Q: What does PBEsol on r²SCAN+rVV10 geometries give for a shorted capacitor of polar (Pca21) Hf0.5Zr0.5O2 (001) between Mo(110) electrodes (8 cation planes thick, ordered alloy, bcc Mo strained to fit the film, abrupt single-domain model, polarization counted from cubic fluorite, with 1/2 O removed and 1/2 N added for each outermost cation at its top interface, polarized away from the top interface) (remark: not checked against measurements)?
A: The change in electron barrier height at the top interface relative to the stoichiometric interface is -0.10 eV.